* ZnSnAs2 in P-4m2, tetragonal: r²SCAN+rVV10 field gradient Vzz (Zn) 0.53 ×10²¹ V/m², field gradient's asymmetry (Zn) 0.00, quadrupole coupling size (Zn) 1.57 MHz, highest NQR line (Zn) 0.470 MHz, field gradient Vzz (Sn) -0.93 ×10²¹ V/m², field gradient's asymmetry (Sn) 0.00
* TbSnGe in Cmcm, orthorhombic: r2SCAN meta-GGA field gradient Vzz (Sn) -18.1 ×10²¹ V/m², field gradient's asymmetry (Sn) 0.16, field gradient Vzz (Ge) -10.8 ×10²¹ V/m², field gradient's asymmetry (Ge) 0.60, quadrupole coupling size (Ge) 51.3 MHz, highest NQR line (Ge) 8.31 MHz
* Ca2Co2AlC in Immm, orthorhombic: r2SCAN meta-GGA field gradient Vzz (C) -3.79 ×10²¹ V/m², field gradient's asymmetry (C) 0.02
* Ca16Mg12Zn in Cm, monoclinic: r2SCAN meta-GGA field gradient Vzz (Zn) 1.10 ×10²¹ V/m², field gradient's asymmetry (Zn) 0.74, quadrupole coupling size (Zn) 3.24 MHz, highest NQR line (Zn) 0.893 MHz